Compound & Symmetry & Case & Functional & Remark & Result \\
\hline
BaCuScTe$_{2}$Se & Cmcm & Mg substituting for Sc (Mg$_{Sc}$) & HSE06 & - & transition level above valence band (0/-1) 0.01 eV; transition level below conduction band (0/-1) 1.00 eV \\
Na14Mg2Te9 & P-3 & interstitial Na & HSE06 & - & transition level above valence band (+1/0) 2.95 eV; transition level below conduction band (+1/0) 0.08 eV \\
MgGa$_{2}$GeN$_{4}$ & I-42m & Ce substituting for Mg (Ce$_{Mg}$) & r2SCAN with HSE06 band edges & further charges may be stable & transition level above valence band (+2/+1) 1.61 eV; transition level below conduction band (+2/+1) 1.81 eV \\
WMoTe$_{2}$Se$_{2}$ & P-6m2 & Re substituting for Mo (Re$_{Mo}$) & r2SCAN+rVV10 with HSE06 band edges & further charges may be stable & transition level above valence band (+1/0) 1.02 eV; transition level below conduction band (+1/0) 0.03 eV \\
HfZrO$_{4}$ (HZO) & Pc & Sc–Si defect pair (Sc$_{Hf}$–Si$_{Hf}$), an ordered alloy & r²SCAN & some electrons of Sc_Hf–Si_Hf(-2) may be the host's own & transition level above valence band (-1/-2) 4.15 eV \\
AgCuIn$_{2}$S$_{4}$ & I-42m & antisite In on the Cu sublattice (In$_{Cu}$) & r2SCAN with HSE06 band edges & further charges may be stable & transition level above valence band (+2/+1) 1.02 eV; transition level below conduction band (+2/+1) 0.06 eV; transition level above valence band (+1/0) 1.07 eV; transition level below conduction band (+1/0) 0.01 eV \\
IrSiS & P2$_{1}$/c & As substituting for S (As$_{S}$) & r2SCAN with HSE06 band edges & further charges may be stable & transition level above valence band (0/-1) 0.25 eV; transition level below conduction band (0/-1) 1.56 eV \\
InGaO3 & R-3 & Cl on O's site & HSE06 & - & transition level above valence band (+1/0) 3.40 eV; transition level below conduction band (+1/0) 0.02 eV \\